When W substituting for Al at the Σ7 (321)[-111] symmetric tilt grain boundary in CsCl-type NiAl (substituting for Al 0.5 Å from the boundary plane, one solute atom per 0.92 nm²) is calculated with r²SCAN (remark: not checked against measurements), the segregation energy from a substitutional site in bulk NiAl (negative if bound) is -0.41 eV.